Calculations on the neutral point defect V_F (6-fold site) in Cs₂MoF₅ [P4/mmm, no. 123] (32-atom supercell) with r²SCAN (remark: doubtful) yield a mean outward shift of the defect site's first shell of neighbours of -0.956 Å and a largest shift of a host atom of 1.054 Å.